r²SCAN predicts that a (21-30) slab of GeN2Y3 (#194) has a surface energy of 1.32 J/m2.

r²SCAN gives a (100) slab of Ga16Mo7O48S (#69) (remark: may be polar) a surface energy of 0.75 J/m2.

r²SCAN predicts that a (112) slab of Pd-Zn compound PdZn3 (#139) has a surface energy of 1.14 J/m2.

r²SCAN gives a (001) slab of double perovskite BiLaO6Sr2 a surface energy of 0.98 J/m2.

r²SCAN gives the (20-21) surface of Pd2HfGa (P63/mmc) a surface energy of 1.86 J/m2.

r²SCAN gives a (001) slab of dicobalt boride (#140) a surface energy of 2.79 J/m2.

r²SCAN gives a (001) slab of Y3InO6 (yttrium indium oxide) (#1) (remark: may be polar) a surface energy of 1.43 J/m2.

r²SCAN predicts that a (110) slab of Ba-Mg-Ga compound BaMg5Ga2 (#71) has a surface energy of 0.79 J/m2.

r²SCAN gives a (041) slab of W-Al compound WAl4 (#8) a surface energy of 1.61 J/m2.

r2SCAN+rVV10 predicts that a (131) slab of Na3LiGa4Se6 (sodium lithium gallium selenide) (#12) has a surface energy of 0.43 J/m2.

r²SCAN predicts that a (001) slab of Ba3Ga2N4 (barium gallium nitride) (#52) has a surface energy of 0.71 J/m2.

r2SCAN+rVV10 predicts that the (110) surface of Pd2AuBi (Fm-3m) has a surface energy of 1.07 J/m2.